{"compound": "Cu1 Hf1 Sc2", "system": "slab cut parallel to the (110) plane, ca. 9 Å thick, in the ordered crystal's own setting", "method": "HISS", "calculated bandgap [eV]": 0.00}
{"compound": "Hg2Zn3Se4Te", "space_group": "R3m", "system": "(010) surface, 6.3 Å film", "method": "HSE06 hybrid DFT", "valence band maximum below the vacuum level [eV]": 5.94}
{"compound": "Co1 Fe4 Mn1", "space_group": "P3m1", "system": "Mn_Co⁰ center, 54-atom host supercell, chemical potentials taken from the elemental phases", "method": "r2SCAN+rVV10", "energy of formation [eV]": -0.26}
{"compound": "Al1 Ca1 Pt1", "system": "slab cut parallel to the (100) plane, approximately 7 Å thick, with Ga on the outermost Al sites", "method": "HISS+SOC", "calculated bandgap [eV]": 0.00}
{"compound": "KNa2Sb", "space_group": "Fm-3m", "system": "(110) surface, 8.2 Å film", "method": "vdW-DF-cx", "valence band maximum below the vacuum level [eV]": 2.75}
{"compound": "Fe5 Ni3 Pd1 Pt1", "space_group": "Amm2", "system": "(010) face, 3.6 Å slab", "method": "DFT (PBEsol)", "calculated bandgap [eV]": 0.00}
{"compound": "F8 Mg1 O2 V2", "system": "Va_V⁰ center in a sheet, simulation box of 26 atoms", "method": "r2SCAN+D3(BJ)-ATM", "net spin magnetisation per cell [μB]": 1, "maximum local spin moment [μB]": 0.496}
{"compound": "Hf1 Mn1 O4", "space_group": "P2/c", "method": "r2SCAN+rVV10", "remark": "not the ground state; doubtful: it includes the strain energy of another functional's geometry", "E_f [eV atom⁻¹]": -2.92}
{"compound": "ordered Sc0.5Al0.5N", "space_group": "C2/m", "system": "C_N center (site 1 of 4), 1 out of 16", "method": "r2SCAN meta-GGA", "calculated largest spacing between adjacent energy levels near the Fermi level [eV]": 1.012, "calculated energy gap between occupied and unoccupied states [eV]": 0.000}
{"compound": "Mg2ZrTiO6", "space_group": "P4mm", "system": "In substituting for Ti, 1 in 4", "method": "DD-RSH-CAM", "net spin magnetisation per cell [μB]": 1, "maximum local spin moment [μB]": 0.930}
{"compound": "F6 Fr3 Ir1", "space_group": "Fm-3m", "system": "(110) face, 13.6 Å slab", "method": "HSE12s", "remark": "doubtful: the cells may differ in a second way, such as a distortion that only some of them made, so their differences needn't come from the stated change", "calculated bandgap [eV]": 3.40}
{"compound": "Co6 Hf1 Si6 Zr2", "space_group": "Fmmm", "method": "DFT (PBEsol)", "volume per atom [A^3/atom]": 13.1}
{"compound": "S1 Se1 Te2 Zn4", "space_group": "R3m", "method": "DD-PBE0", "calculated largest spacing between adjacent energy levels near the Fermi level [eV]": 1.286, "calculated energy gap between occupied and unoccupied states [eV]": 1.286}
{"compound": "CaGeSeO6", "space_group": "P312", "system": "(11-20) surface, 9.8 Å film", "method": "rVV10", "E_vac − E_CBM [eV]": 5.04}
{"compound": "BiSb3S2Se4", "space_group": "Pm", "method": "r2SCAN+D3(BJ)", "remark": "doubtful", "hole conductivity effective mass (directional harmonic mean) [m_e]": 0.450}
{"compound": "ordered ZrIn0.5Al0.5", "space_group": "I-4m2", "system": "(100) face, 6.2 Å slab", "method": "HSE12s", "remark": "doubtful: it includes the strain energy of another functional's geometry", "surface energy σ [J/m2]": 1.76}
{"compound": "VSnS2Se2", "space_group": "P-3m1", "system": "Bi substituting for Sn, 1 in 4", "method": "PBEsol+SOC", "electronic DOS in a window of about ±0.4 eV centered on the Fermi energy [states/eV per atom]": 0.473, "net spin magnetisation per cell [μB]": 3.925, "maximum local spin moment [μB]": 1.138, "largest single-atom μ_orb (magnitude) [μB]": 0.009}
{"compound": "Ca1 Mg3 Zn1", "space_group": "P2_1/m", "method": "HSE06 hybrid DFT", "electronic DOS in a window of about ±0.2 eV centered on the Fermi energy [states/eV per atom]": 0.424}
{"compound": "B2 Mn1", "space_group": "P6/mmm", "system": "v_B⁰ center, simulation box of 24 atoms", "method": "DFT (PBEsol)", "average outward displacement of the defect's nearest neighbors [Å]": -0.056, "maximum change in position of a host atom [Å]": 0.056}
{"compound": "stannite-type Cu2ZnSnS4", "system": "Hf_Sn center, with 12.5% hafnium", "method": "revPBE0", "remark": "doubtful: the k-mesh, or the interpolation on it, may be too coarse", "calculated largest spacing between adjacent energy levels near the Fermi level [eV]": 2.185, "calculated energy gap between occupied and unoccupied states [eV]": 2.185}
{"compound": "Cl2 P1 Sb1 Sr4", "space_group": "P2/m", "method": "TM", "volume per atom [A^3/atom]": 31.6}
{"compound": "Nb11 W1", "space_group": "Immm", "system": "v_Nb⁰ center (site 3 of 5), simulation box of 36 atoms", "method": "r2SCAN meta-GGA", "electronic DOS in a window of about ±0.4 eV centered on the Fermi energy [states/eV per atom]": 1.256}
{"compound": "H1 I1 O1 Sr1", "space_group": "P6_3mc", "system": "(11-20) face, 4.2 Å slab", "method": "r2SCAN meta-GGA", "valence band maximum below the vacuum level [eV]": 6.31}
{"compound": "Mn1 Ni6 Pd1", "space_group": "P-6m2", "method": "DFT (PBEsol)", "E_f [eV atom⁻¹]": 0.01}